Benchmark for V3B2 (P4/mbm)

### Resistivity at 300 K
| source | value | notes |
|---|---|---|
| DFT (r2SCAN) | 9.723 μΩ cm | calculated |
| phonons alone in r2SCAN, at 300 K | 9.7 μΩ cm | calculated |
| DFT (PBEsol) | 9.122 μΩ cm | calculated |
| measured | 19 μΩ cm | - |